DFT results

## TaSnS$_{4}$ [P2/m], neutral Sn interstitial, 24-atom cell, from the pure elements
PET-MAD-S 1.6 (machine-learned potential) results
remark: doubtful: it includes the strain energy of another functional's geometry
defect formation enthalpy ΔH$_{f}$: 1.21 eV

## TlAlF$_{4}$ [I4/mcm], neutral F vacancy (2-fold site), 24-atom cell, from the pure elements
PBEsol results
defect formation enthalpy ΔH$_{f}$: 6.59 eV

## WRe2 [P-3m1], neutral H interstitial, 24-atom cell, W-rich
PBEsol results
defect formation enthalpy ΔH$_{f}$: 0.01 eV

## InGaAlSb$_{3}$ [P3m1], neutral Al vacancy, 24-atom cell, from the pure elements
PET-OMat-S (machine-learned potential) results
defect formation enthalpy ΔH$_{f}$: 1.86 eV

## TiNbO4 [I-4m2], neutral Nb vacancy, 30-atom cell, from the pure elements
MACE-MPA-0 (machine-learned potential) results
defect formation enthalpy ΔH$_{f}$: 2.25 eV

## InAlCTe [R3m], neutral In vacancy, 28-atom cell, from the pure elements
vdW-DF2 results
remark: doubtful: it includes the strain energy of another functional's geometry
defect formation enthalpy ΔH$_{f}$: -2.09 eV

## SnSi$_{2}$CGe$_{2}$ [P3m1], neutral Sn vacancy, 24-atom cell, from the pure elements
PBEsol results
defect formation enthalpy ΔH$_{f}$: 3.82 eV

## BaTiO$_{3}$ [Pm], neutral Ba vacancy, 30-atom cell, from the pure elements
PBE results
defect formation enthalpy ΔH$_{f}$: 8.57 eV